Calculated properties

PET-OMat-S (machine-learned potential) predicts that Al9WTaTi (space group Fmm2) (remark: without LO-TO splitting) has a highest phonon wavenumber at q = 0 (without LO–TO splitting) of 392 1/cm.
DFT (LDA) gives B1 zirconium nitride (remark: without LO-TO splitting) a highest phonon wavenumber at q = 0 (without LO–TO splitting) of 512 1/cm.
DFT (LDA) gives GeSi2 (space group I-4m2) (-1% (001) biaxial strain) (remark: without LO-TO splitting) a highest phonon wavenumber at q = 0 (without LO–TO splitting) of 487 1/cm.
PET-OMat-S (machine-learned potential) predicts that Ce2Cl3Br3 (space group Pm) (remark: without LO-TO splitting) has a highest phonon wavenumber at q = 0 (without LO–TO splitting) of 201 1/cm.
PET-MAD-S 1.6 (machine-learned potential) gives rock-salt RbH (space group Fm-3m) (+1.5% biaxial strain in the (001) plane) (remark: without LO-TO splitting) a highest phonon wavenumber at q = 0 (without LO–TO splitting) of 456 1/cm.
rigid-ion Morse (force field) gives SnGe2O6 (space group C2/c) (-0.5% (001) biaxial strain) (remark: without LO-TO splitting) a highest phonon wavenumber at q = 0 (without LO–TO splitting) of 1027 1/cm.
DFT-PBEsol predicts that TiS (titanium monosulfide) (space group P-6m2) (uniaxial [0001] strain of +1%) (remark: without LO-TO splitting) has a highest phonon wavenumber at q = 0 (without LO–TO splitting) of 383 1/cm.
DFT-PBEsol predicts that CsCl-type cobalt aluminide (fixed CoFe cell) (remark: without LO-TO splitting) has a highest phonon wavenumber at q = 0 (without LO–TO splitting) of 358 1/cm.
MACE-MPA-0 (machine-learned potential) predicts that Cd2Hg2O3Te (space group P4/mmm) (remark: without LO-TO splitting) has a highest phonon wavenumber at q = 0 (without LO–TO splitting) of 596 1/cm.
Stillinger-Weber (force field) gives Zn2CdS2Te (space group P3m1) (remark: without LO-TO splitting) a highest phonon wavenumber at q = 0 (without LO–TO splitting) of 442 1/cm.
DFT-PBEsol gives Al2GaIn3Sb6 (space group P-4m2) (-1% (001) biaxial strain) (remark: without LO-TO splitting) a highest phonon wavenumber at q = 0 (without LO–TO splitting) of 320 1/cm.
MACE-MPA-0 (machine-learned potential) predicts that Sc2LuAlO6 (space group P-6m2) (remark: without LO-TO splitting) has a highest phonon wavenumber at q = 0 (without LO–TO splitting) of 763 1/cm.